r²SCAN+rVV10 predicts that NaLiTl2Se4 in I-4 has a calculated density of 5.36 g/cc, a formation energy with respect to competing phases of 32 meV per atom and an E_coh of 2.96 eV atom⁻¹. r²SCAN+U+rVV10 predicts that MnMoBr5 in C222_1, orthorhombic has a calculated density of 4.43 g/cc. r²SCAN+U gives Cs2CaCrF6 in I4/mmm (remark: the magnetic order is undecided) a site magnetic moment (max.) of 3.13 μ_B, a net magnetization of 0.27 T and an energy by which FM order is favored over the best competing order of 0.0 meV per magnetic atom. r2SCAN gives Cs2AgF6 in Cmc2_1, orthorhombic a ΔEf of -2.03 eV atom⁻¹.